First-principles data

According to r²SCAN, Ba2MgPt3Ge4 (P-4m2) has a nearest neighbours (Pt–Ge) of 2.56 Å, a nearest neighbours (Mg–Ge) of 2.68 Å and a nearest neighbours (Ba–Ge) of 3.42 Å.